{"formula": "Na4MoO5", "sg": "I4", "xc": "DFT-r2SCAN", "formation energy from the elements [eV per atom]": -2.06}
{"formula": "Na4InSbO6", "sg": "C2, monoclinic", "xc": "DFT-r2SCAN", "hole mass 2° off the bc-plane normal [m0]": 8.2, "b-axis hole effective mass [m0]": 14, "valence-band hole effective mass at an angle of 2° to c [m0]": 20}
{"formula": "ZrNiRhPd", "sg": "Pmmm, orthorhombic", "xc": "DFT-r2SCAN", "4d-projected local density of states at the Fermi level per eV per zirconium atom": 0.20, "3d-projected local density of states at the Fermi level per eV per nickel atom": 1.11, "4d-projected local density of states at the Fermi level per eV per rhodium atom": 0.66, "4d-projected local density of states at the Fermi level per eV per palladium atom": 0.38}
{"formula": "GdTmCl6", "sg": "C2, monoclinic", "xc": "r2SCAN+rVV10", "formation energy from the elements [eV per atom]": -2.66}
{"formula": "Ni24Ir5", "sg": "I-43m, cubic", "xc": "DFT-r2SCAN", "absolute local spin moment on Ni including SOC [μ_B]": 0.84, "absolute local spin moment on Ir including SOC [μ_B]": 0.84, "net μ_spin (SOC) [μB per formula unit]": 22.94}
{"formula": "ThP2S6", "sg": "P42/m, tetragonal", "xc": "r2SCAN+rVV10", "elastic constant C11 [GPa]": 37.7, "elastic constant C12 [GPa]": 4.2, "elastic constant C13 [GPa]": 19.0, "elastic constant C33 [GPa]": 80.0, "elastic constant C44 [GPa]": 14.7, "elastic constant C66 [GPa]": 3.6}
{"formula": "YVNi2Sn2", "sg": "Pmn21", "xc": "DFT-r2SCAN", "b-axis hole effective mass [m0]": 0.90, "c-axis hole mass m_h,c [m0]": 1.6, "a-axis hole effective mass [m0]": 4.8}
{"formula": "KPbScCl6", "sg": "P-31c, trigonal", "xc": "r2SCAN+rVV10", "K 3p electron count per atom (filled states)": 6.0, "mean energy of the filled potassium 3p states measured from the valence band edge [eV]": -11.42, "Pb 6s electron count per atom (filled states)": 2.0, "mean energy of the filled lead 6s states measured from the valence band edge [eV]": -5.54, "Pb 6p electron count per atom (filled states)": 1.2, "Sc 3d electron count per atom (filled states)": 1.5}
{"formula": "CsTbSe4", "sg": "P4/nbm", "xc": "r2SCAN+rVV10", "splitting of the top two valence bands [eV]": 0.75}
{"formula": "Fr2S2", "sg": "Immm, orthorhombic", "xc": "r2SCAN+rVV10", "splitting of the top two valence bands [eV]": 0.47}
{"formula": "USn2F8", "sg": "C2/m", "xc": "r2SCAN+rVV10", "absolute local spin moment on U including SOC [μ_B]": 1.57, "net μ_spin (SOC) [μB per formula unit]": 1.92}
{"formula": "MgHfAgAu", "sg": "F-43m", "xc": "DFT-r2SCAN", "real part of the dielectric constant at a wavelength of 633 nm": -4.2, "ε″(633 nm)": 9.8}
{"formula": "YSc3Pd2", "sg": "Pmc21, orthorhombic", "xc": "DFT-r2SCAN", "CIELAB lightness": 75, "color coordinate a*": 3, "colour coordinate b*": 7, "metric chroma C*_ab": 7}
{"formula": "Sr3Au2Zn2Sb4", "sg": "P-3m1", "case": "121Sb Mössbauer spectrum", "xc": "r2SCAN+rVV10", "average Mössbauer isomer shift (IS) referenced to InSb [mm/s]": 1.34}
{"formula": "TiTa6Ru5", "sg": "Cmmm", "xc": "DFT-r2SCAN", "Ti 3d electron count per atom (filled states)": 3.2, "band center ε_3d − E_F of occupied Ti states [eV]": -1.57, "Ta 5d electron count per atom (filled states)": 3.8, "band center ε_5d − E_F of occupied Ta states [eV]": -3.34, "Ru 4d electron count per atom (filled states)": 7.3, "band center ε_4d − E_F of occupied Ru states [eV]": -3.72}
{"formula": "MoRhCu", "sg": "Imm2, orthorhombic", "xc": "DFT-r2SCAN", "plasma frequency [eV]": 5.51, "Fermi-surface rms average of v_F [×10⁵ m/s]": 5.14, "ρ_0 × λ [×10⁻¹⁶ Ω m²]": 8.86, "minimum plasma frequency [eV]": 4.18, "Drude plasma energy (maximum over directions) [eV]": 6.51, "ρλ product along the best axis [×10⁻¹⁶ Ω m²]": 6.48}
{"formula": "ScCoIr", "sg": "Imma, orthorhombic", "xc": "DFT-r2SCAN", "electronic density of states N(E_F) with SO coupling [per eV per atom]": 0.62, "E_coh (SOC) [eV per atom]": 5.66}
{"formula": "YAg8Zn4", "sg": "I4/mmm, tetragonal", "xc": "DFT-r2SCAN", "principal component of the electric field gradient at the yttrium site [×10²¹ V/m²]": 0.77, "yttrium electric field gradient (EFG) asymmetry parameter": 0.00, "principal component of the electric field gradient at the zinc site [×10²¹ V/m²]": -1.84, "zinc electric field gradient (EFG) asymmetry parameter": 0.26, "magnitude of C_Q(Zn) [MHz]": 5.42, "highest Zn NQR frequency [MHz]": 1.61}
{"formula": "Hf6CrSn2", "sg": "P-62m, hexagonal", "xc": "DFT-r2SCAN", "magnetization M [μB/atom]": 0.00}
{"formula": "AgTiO3", "sg": "P-1, triclinic", "xc": "DFT-r2SCAN", "m*_DOS (electrons) [m0]": 7.1, "effective density of states in the conduction band at 300 K [cm⁻³]": 4.7e+20, "E(next same-spin CB) − E(lowest CB) [eV]": 0.00, "hole mass [m0]": 6.7, "hole density-of-states effective mass [m0]": 8.5, "effective density of states in the valence band at 300 K [cm⁻³]": 6.2e+20}
{"formula": "Cm6HfO12", "sg": "R-3, rhombohedral", "xc": "DFT-r2SCAN", "shortest Hf–O distance [Å]": 2.10, "shortest Cm–O bond length [Å]": 2.25}
{"formula": "Y2MgC", "sg": "P63/mmc", "xc": "DFT-r2SCAN", "V/N [Å³/atom]": 24.0}
{"formula": "Ac2ZrP2N6", "sg": "R-3m, rhombohedral", "xc": "DFT-r2SCAN", "effective mass of conduction electrons within the a–b plane [m0]": 0.92, "electron effective mass m_e* along the c direction [m0]": 0.49}
{"formula": "BaSr2Cu3O6", "sg": "P4/mmm", "xc": "DFT-HSE06", "maximum absolute local magnetic moment on Cu (atomic-sphere integration) [μ_B]": 0.58}
{"formula": "YCd4O(BO3)3", "sg": "Cm, monoclinic", "xc": "DFT-r2SCAN", "principal component of the electric field gradient at the yttrium site [×10²¹ V/m²]": -8.44, "yttrium electric field gradient (EFG) asymmetry parameter": 0.66}
{"formula": "Cs3Sn4Cl12", "sg": "Im-3m, cubic", "xc": "r2SCAN+rVV10", "interband contribution to ε_2 at 0.5 eV": 0.15, "interband contribution to ε_2 at 0.75 eV": 0.08, "interband contribution to ε_2 at 1 eV": 0.05, "interband contribution to ε_2 at 1.25 eV": 0.03, "interband contribution to ε_2 at 1.5 eV": 0.02, "interband contribution to ε_2 at 2 eV": 0.01}
{"formula": "Ta3SBr4Cl3", "sg": "P3m1, trigonal", "xc": "r2SCAN+rVV10", "avg. Bader charge (Ta) [e]": 1.67, "avg. Bader charge (S) [e]": -0.89, "avg. Bader charge (Br) [e]": -0.58, "avg. Bader charge (Cl) [e]": -0.60}
{"formula": "Na5UO2(HSO4)(SO4)3·H2O", "sg": "P-1", "xc": "DFT-HSE06", "theoretical lowest direct bandgap [eV]": 3.91, "theoretical E_gap with SO coupling [eV]": 3.69, "theoretical direct band gap with SOC [eV]": 3.69}
{"formula": "YMgNiCu", "sg": "F-43m, cubic", "xc": "DFT-r2SCAN", "plasma frequency [eV]": 5.81, "Fermi-surface rms average of v_F [×10⁵ m/s]": 5.97, "ρ_0 × λ [×10⁻¹⁶ Ω m²]": 9.05}
{"formula": "Y2Fe2RhIr2B4", "sg": "Fmmm, orthorhombic", "xc": "DFT-r2SCAN", "average Bader volume of Y [Å³]": 14.1, "average Bader volume of Fe [Å³]": 11.7, "average Bader volume of Rh [Å³]": 16.7, "average Bader volume of Ir [Å³]": 17.4, "average Bader volume of B [Å³]": 9.2}
{"formula": "BaGeTeO6", "sg": "P-31c, trigonal", "xc": "DFT-r2SCAN", "bulk modulus [GPa]": 106}
{"formula": "Sc3RhGa2AlSn2", "sg": "Amm2, orthorhombic", "xc": "DFT-r2SCAN", "electronic density of states N(E_F) with SO coupling [per eV per atom]": 0.29}